Simulation summary

In1 Lu2 O1 Zr1 [No. 123], lattice parameters set to Y2ZrInO values
functional: HSEsol+SOC
density of states within about 0.2 eV of the Fermi energy: 0.641 states/eV per atom